monoclinic Ag2ZnSiSSe3 [Cm, No. 8], under biaxial strain of -1.6% in the (100) plane | PBEsol | strain-induced change in total energy 3.631 meV per atom | direction-averaged in-plane stress σip (positive for tension) -1.566 GPa
cubic ZnTe (zinc telluride) [F-43m, No. 216], under biaxial strain of -1.5% in the (001) plane | r²SCAN | strain-induced change in total energy 2.847 meV per atom | direction-averaged in-plane stress σip (positive for tension) -1.083 GPa